Computed values

According to r2SCAN on r2SCAN+rVV10 geometries, a surface Ru atom (bonded to 9 Ru, and to 2 C and 2 Co of the adsorbate; 0.2 Å above the adsorbate-free surface's top heavy atom) beside intact adsorbed dicobalt hexacarbonyl tert-butylacetylene on bare Ru(0001) slab (coverage 0.63 per nm²) (remark: partly dissociated, with a bond stretched by over 18%) has a ground-state QTAIM charge of Ru of 0.13 e and a net Bader charge of the core-ionized ruthenium atom, core-hole charge included of -0.17 e.
At the r2SCAN+rVV10 level, the reaction Sc(OCH3)* + CH3OH(g) → Sc(OCH3)2* + H* (on O) at a top Sc atom (originally bonded to 5 O) on bare bixbyite Sc2O3(111) (1.67 nm² cell) (remark: not checked against measurements; a state may be metastable) shows a reaction energy of ligand uptake of -1.42 eV.
At the rev-vdW-DF2 level, the reaction Ti(CH3)Cl3* + H* → TiCl3* + CH4* on Al-terminated Al3Ti(110) precovered with 17.1 H per nm² (1.4 nm² cell) (remark: this method missed its lab check on clean surfaces' barriers; the layer rearranges into a higher form than its reference, and a lower one may exist; the search may have missed a lower arrangement of the layer) shows an energy barrier measured from the isolated adsorbed reactants of 0.48 eV.
At the r2SCAN level, an O atom (bonded to 1 In and 2 Ga; 3.13 Å from the defect) at an O vacancy holding one H (charge +1; as H on metal; the missing O was bonded to 2 In and 1 Ga; nearest metals Ga at 1.9 Å, In at 2.1 Å, In at 2.4 Å, Ga at 3.0 Å and In at 3.1 Å) in amorphous In-Ga oxide (In:Ga = 2:1) (remark: such values missed their lab check; a learned potential made the glass) shows a C_Q (e²qQ/h) of ¹⁷O of 5.36 MHz and a quadrupolar asymmetry parameter η_Q of 0.59.
At the ωB97M-V//r2SCAN+rVV10 level, the reaction Ni* + 2 Cl* + 2 HBr(g) → NiBr2(g) + 2 HCl(g) at the added Ni atom (originally bonded to 4 Cl) on (10-14) NiCl2 with one additional NiCl2 unit (1.44 nm² cell) (remark: r2SCAN+rVV10 missed its lab check on which materials etch) shows a net reaction energy per atom removed of 1.20 eV.
According to PBEsol on r2SCAN+rVV10 geometries, an antipolar o-HfO2 (010) film (Pbca, freestanding, 6 cation layers thick) (indexed on a 10.0 × 5.2 × 5.0 Å cell, with 2 HF taken up on each face per 50 Å² cell) (remark: not checked against measurements) has a surface energy (mean of both faces, relative to the crystal and free HF at 0 K) of 0.2 J m⁻², an excess energy over the bulk monoclinic (P21/c) polymorph and free HF molecules at 0 K of 84.4 meV per cation and a ΔE_bulk of the parent phase relative to the m-phase (P21/c) of 42.3 meV per cation.
According to r2SCAN+rVV10, a regular Si-N bond near the Si3N4/Si(001) interface (0.5 Å into the Si from interface 1, total charge 0, reaction: among the atoms of Si-N + HF, a step that breaks F-H and forms Si-F and N-H) (remark: one path at one site in one model; not checked against measurements) has an initial-state energy, E_IS, with the lone neutral site and HF in the gas phase as the energy zero of -0.24 eV and a relative energy of the final state (zero: separated neutral site and HF gas molecule) of -0.37 eV.
At the r2SCAN level, a Si dangling bond (backed by three Si, a centre of the Pb family) near the interface of SiO2/Si(110) (0.7 Å into the Si from interface 2, total charge 0, reaction: Si• + H2 → Si-H + H) (remark: one path at one site in one model; the same calculation in HSE06 missed its lab check) shows a ΔE of reaction, isolated reactants to isolated products of 1.29 eV.
According to r2SCAN on HSE06 geometries, H_i–Mg_Hf in HfZrO4 (HZO) (space group Pc, No. 7) (polar orthorhombic phase, Hf and Zr in alternate (001) planes, charge 0, spin 1/2, about C1 symmetry, nucleus: Mg with 7 O at 2.06 to 2.36 Å and 1 H at 2.14 Å, part of the defect, 2.1 Å from the atom with the most spin) (remark: this charge is never the stable one) has a C_Q(²⁵Mg) of 7.29 MHz and a net unpaired spin inside the atomic Voronoi polyhedron of -0.005 electrons.
According to PBEsol, V_Au–C_i in Au (gold) (space group Fm-3m, No. 225) (remark: not checked against measurements) has a formation energy relative to the most stable C site of 0.29 eV.
At the ωB97M-V//r2SCAN+rVV10 level, the etch step (*NH)3SiF + HF(g) + HF(g) → (*NH)2SiF2 + *NH2 + HF(g) (HF breaking the Si-N back bond, with a second HF as the proton's relay; NH in place of three of the site's O neighbours) on α-cristobalite SiO2(101) with 4.9 single silanols per nm² (1.63 nm² cell) (remark: r2SCAN+rVV10 missed its lab check on barriers; a higher saddle may lie on the way; the saddle covers only a later part of the step) shows an activation energy from the adsorbed state of 0.40 eV and an E_TS relative to the separated reactants of -0.54 eV.
According to HISS, an O vacancy near the interface of orthorhombic HfO2(100) on amorphous SiO2 (1.9 Å into the amorphous SiO2 from interface 1, total charge 0, reaction: Si-Si + H2 → Si-H + H-Si) (remark: one path at one site in one model; may include a change elsewhere in the stack; the products have a lower arrangement; not checked against measurements) has an activation energy of the reverse reaction of 2.26 eV and a ΔE_rxn of 0.29 eV.
According to r2SCAN, H_i–Mg_In in zinc blende indium phosphide (space group F-43m, No. 216) (charge 0, C3v symmetry, local vibrational mode: the highest of 8, mainly a stretch of P-H) (remark: the cell may be too small) has a harmonic frequency ω of 2471 cm-1, an ω_harm (64-site cell, 1 k-point) of 2482 cm-1 and a harmonic frequency with the defect's H replaced by D of 1771 cm-1.
According to r2SCAN+rVV10, the reaction In-O + NH3 → In-NH2 + H-O of one molecule with one In-O bond in amorphous-phase In2O3 (at one 2.24 Å bond picked as typical, with the attacked In bonded to 6 O, and the leaving O to 4 In at angles of 99°, 100° and 103° to the bond, at the transition state) (remark: a learned potential made the glass; other bonds change too; the attacked bond doesn't fully break) has a distance between the attacked In and the leaving O of 2.59 Å, a distance between the attacked In and the N of the molecule of 2.59 Å, a distance between the attacking molecule's nitrogen and the transferring hydrogen of 1.45 Å and an internuclear distance r from the migrating H to the leaving-group O of 1.05 Å.
At the rev-vdW-DF2 level, the band of the antisymmetric N-H stretch of weakly hydrogen-bonded NH2 bonded to Hf (one mode per cell) at the reacting site before the step N-H* + N-Hf(NH2)3* → (N)2Hf(NH2)2* + NH3 (earlier: HfCl4 binds at N-H and loses Cl as HCl, then NH3 replaces the grafted group's Cl with NH2, releasing HCl (three times)) on NH2/H-terminated AlN(10-10) (one NH2 on each surface Al, one H on each surface N) (0.9 nm² cell) shows a harmonic frequency ω of 3436 cm-1.
According to rev-vdW-DF2, Rh(110) with one Rh atom 1.2 Å below the surface replaced by H (H sits at the side of the vacancy, whose formation is included) (remark: this method missed its lab check on pure metals) has a substitutional energy of H in place of Rh (H from ½ H2 gas, Rh to bulk Rh) of 1.12 eV and an E_seg (vs. equivalent site 5.2 Å deep, negative when this site is preferred) of -0.51 eV.
At the r2SCAN ΔSCF on r2SCAN+rVV10 geometries level, a Cl atom (bonded to Ta) of intact adsorbed TaCl5 on pristine C54 TiSi2(001) (coverage 0.64 per nm²) (remark: not checked against measurements; the thin slab distorts; the surface is metastable, as it has a lower form; at best metastable, as a reacted form is lower; a charge-transfer final state, so the main line may lie higher) shows a ΔE_B(Cl 2p3/2) + Φ(adsorbate-free surface), relative to the average over 5 Cl bonded to Ta in gaseous TaCl5 of -4.83 eV and a final-state (screening) part of the Cl 2p3/2 shift (relative to Cl bonded to Ta in gaseous TaCl5, a mean over 5 such atoms, after adding the adsorbate-free surface's work function) of -1.76 eV.
At the ωB97M-V//ωB97X-D3(BJ) level, the gas-phase complex formed between WBr5 and (CH3)3CNH2 before protolysis releases HBr and leaves W((CH3)3CNH)Br4 (doublet) (remark: not checked against measurements; strong spin-orbit coupling is left out) shows an enthalpy change from the free reactants at 298 K of -120.5 kJ/mol.
At the LAK on r2SCAN geometries level, an In atom (bonded to 4 O at 2.06 to 2.09 Å) in amorphous In-Zn oxide (In:Zn = 1:1) (defect-free, quenched sample 5) (remark: such values missed their lab check, which had only other elements; a learned potential made the glass) shows a ¹¹⁵In quadrupolar coupling constant C_Q of -204 MHz.
At the r2SCAN on HSE06 geometries level, V_Al–Ga_Al in theta-alumina (charge -2, spin 1/2, on the Al site with 4 O at a mean 1.77 Å and the Al site with 4 O at a mean 1.77 Å, about C1 symmetry, nucleus: Al with 6 O at 1.84 to 1.97 Å, part of the defect, 3.54 Å from the atom with the most spin) (remark: the isotropic part lacks core polarization) shows an isotropic ²⁷Al HFCC of -0.76 MHz and a ²⁷Al dipolar hyperfine coupling b (A_∥ = a_iso + 2b) of 0.43 MHz.
At the rev-vdW-DF2 level, an ordered monolayer of the phosphonic acid C18H39O3P (R-PO(OH)2 → RPO3H* + ½ H2, R = octadecyl) on clean ZrN(100) (3.82 molecules per nm², 2 per cell) (remark: this kind of calculation missed its lab check) shows a SAM thickness (uncoated surface's top atom to molecules' top atom, H atoms excluded) of 18.6 Å.
According to one-shot HSE06 on r2SCAN+rVV10 orbitals and geometries, a free-standing (110) film of 6 cation layers cut from rutile (P42/mnm) TiO2 (2×1 cell, bare, doped with 2 Nd for Ti and 1 O vacancy per 38 Å² cell, dopants in the second cation layer) (remark: not checked against measurements; the k-mesh can miss a band edge; 4f levels left out) has an ionization potential (IP) at the face nearest the dopants of 8.49 eV and an IP (far surface) of 8.32 eV.
At the r2SCAN level, an In atom (with a share of the trapped electrons; neighbours O at 2.17, 2.22, 2.26, 2.29 and 2.34 Å; nearest metal In at 2.86 Å; 1.82 Å from the defect) at an O vacancy with one H 2.8 Å away (charge -1; as H on metal; the missing O was bonded to 3 In; the metals nearest to the vacant site are In at 1.6 Å, In at 1.8 Å, In at 2.3 Å, In at 3.2 Å and Ga at 3.6 Å) in a-InGaZnO (In:Ga:Zn = 3:1:1) (remark: not checked against measurements; a learned potential made the glass; it may ionize in a larger cell; metals trap two of the electrons, and in HSE06 such forms are almost never as stable as charge +1; without the cell's charged background, about 0.2 eV higher per unit of positive charge; with the core hole its sign may differ) shows an In 1s binding energy shift in the initial-state approximation, relative to the In mean in the pristine film of 0.17 eV and an In 1s binding energy shift without final-state effects, relative to the same atom in the absence of the defect of 0.60 eV.
At the DD-r2SCAN level, O_i–Si_C in 4H-silicon carbide (in its lowest form at each charge) (remark: not checked against measurements) shows a relaxation volume at charge +2, Fermi level at the top of the valence band of 17.1 Å³, a V_rel (q = +2, E_F = CBM) of 18.0 Å³, a strain derivative of the defect formation energy, dE_f/dε, for biaxial tension in the (001) plane, q = +2, E_F at the VBM of -408 meV/%, a lowest slope of formation energy vs. tensile strain among defect orientations, uniaxial stress along [100], charge +2, Fermi level at the valence band maximum of -281 meV/% and a strain coefficient of the formation energy (tension positive) for uniaxial loading along [100] with free lateral relaxation, most positive over orientations, charge +2, Fermi level at E_V of 44 meV/%.